Calculated properties

C6H8N2O3 (P-1, no. 2) was studied in r2SCAN+rVV10, where its formation energy per atom equals -0.37 eV/atom.
LaCo2B6 (Immm, no. 71) was studied in r2SCAN meta-GGA, where its formation energy per atom equals -0.40 eV/atom.
Within r2SCAN meta-GGA, NpIrSn (Amm2) is found to have a formation energy per atom of -0.76 eV/atom.
Mg3NbCo8 (P3m1, no. 156) was studied in r2SCAN meta-GGA, where its formation energy per atom equals -0.01 eV/atom.
LiPbPuBr6 (P-31c, no. 163) was studied in r2SCAN+rVV10, where its formation energy per atom equals -1.56 eV/atom.
Within r2SCAN meta-GGA, NiZr2S4 (Fd-3m, no. 227) is found to have a formation energy per atom of -1.50 eV/atom.
Within r2SCAN+rVV10, CsRbNaBi (P63mc) is found to have a formation energy per atom of -0.51 eV/atom.
HfRuRh2B (P4/mmm, no. 123) was studied in r2SCAN meta-GGA, where its formation energy per atom equals -0.71 eV/atom.
CaBi2O(BO3)2 (Pnma) was studied in r2SCAN+rVV10, where its formation energy per atom equals -2.31 eV/atom.
BaPd2Zn3 (Cmcm) was studied in r2SCAN meta-GGA, where its formation energy per atom equals -0.53 eV/atom.
Ca2RhAg (P4/mmm) was studied in r2SCAN meta-GGA, where its formation energy per atom equals -0.33 eV/atom.
Within r2SCAN meta-GGA, Fe3PdP2 (Pmc21, no. 26) is found to have a formation energy per atom of -0.33 eV/atom.
Nb12In3Si (Pmmm, no. 47) was studied in r2SCAN meta-GGA, where its formation energy per atom equals -0.13 eV/atom.
Within r2SCAN meta-GGA, Ca4Th3UN8 (R-3m) is found to have a formation energy per atom of -1.59 eV/atom.
Y2Cu3Ga4Al (P-4m2, no. 115) was studied in r2SCAN meta-GGA, where its formation energy per atom equals -0.53 eV/atom.
NiCl2·4H2O (P21/c, no. 14) was studied in r2SCAN+U+rVV10, where its formation energy per atom equals -1.10 eV/atom. In experiments on it, the formation enthalpy is -364.7 kcal/mol for NiCl2(H2O)4 (single crystal, 298 K).